DFT results

ReNi7 (Fm-3m) was studied in GGA-PBEsol (remark: without LO-TO splitting), where its highest optical phonon frequency at Γ equals 295 cm-1. orthorhombic Zr2CoNi (Amm2, No. 38) was studied in LAK, where its density of states N(E) averaged over approximately EF ± 0.2 eV equals 0.829 states/eV per atom and its average Fermi velocity equals 2.910 10⁵ m/s.